First-principles data

1. AgAuZrMg (No. 216): DFT-PBEsol ΔH$_{f}$ -0.4 eV atom⁻¹
2. Ni$_{2}$PdVGe$_{2}$ (No. 99): DFT-PBEsol ΔH$_{f}$ -0.3 eV atom⁻¹
3. PdWHf$_{2}$ (No. 123): rev-vdW-DF2 ΔH$_{f}$ -0.4 eV atom⁻¹
4. Bi$_{2}$Ag$_{2}$O$_{2}$SSe (No. 99): r2SCAN+rVV10 ΔH$_{f}$ -0.8 eV atom⁻¹
5. ZnTi$_{3}$ (No. 194): TM (remark: doubtful: it includes the strain energy of another functional's geometry) ΔH$_{f}$ -0.1 eV atom⁻¹
6. ScZn3GaSe6 (R3m): TPSS (remark: doubtful: it includes the strain energy of another functional's geometry) ΔH$_{f}$ -0.9 eV atom⁻¹
7. Bi$_{4}$Zr$_{4}$Cd$_{3}$Zn (No. 107): PET-OMat-S (machine-learned potential) ΔH$_{f}$ -0.2 eV atom⁻¹
8. cotunnite-type MgH$_{2}$: RPA@r2SCAN ΔH$_{f}$ -0.2 eV atom⁻¹ [experiment: MgH2 (TiO2 type, P42/mnm): formation enthalpy = -17.79 kcal/mol]
9. InNiBa (No. 194): DFT-PBEsol ΔH$_{f}$ -0.1 eV atom⁻¹
10. HfSc$_{2}$ZnO$_{6}$ (No. 148): DFT-PBEsol ΔH$_{f}$ -3.0 eV atom⁻¹
11. Bi$_{2}$MgF$_{8}$ (No. 12): r2SCAN+rVV10 ΔH$_{f}$ -3.0 eV atom⁻¹
12. Ga$_{6}$P$_{2}$As$_{3}$Sb (No. 115): PET-OMAD-S+D3(BJ) (machine-learned potential) ΔH$_{f}$ -0.2 eV atom⁻¹
13. GaHgAsS (No. 160): DFT (LDA) ΔH$_{f}$ -0.4 eV atom⁻¹
14. SrBa$_{2}$As$_{2}$ (No. 164): revTPSS (remark: doubtful: it includes the strain energy of another functional's geometry) ΔH$_{f}$ -1.1 eV atom⁻¹
15. AlB2-type ScB$_{2}$: DFT-HSE06 (remark: doubtful: it includes the strain energy of another functional's geometry) ΔH$_{f}$ -0.9 eV atom⁻¹ [experiment: formation enthalpy = -63.3 kcal/mol (298 K)]
16. Ni$_{3}$Mo$_{3}$Al$_{5}$Ti (No. 35): DFT-r2SCAN ΔH$_{f}$ -0.4 eV atom⁻¹